Simulation summary

Compound & Theory & Remark & E_m of the substitutional Ta–Ru vacancy pair [eV] \\
\hline
Ta diffusion in bulk Ru & RPBE & the same calculation in r2SCAN missed its lab check & 2.18 \\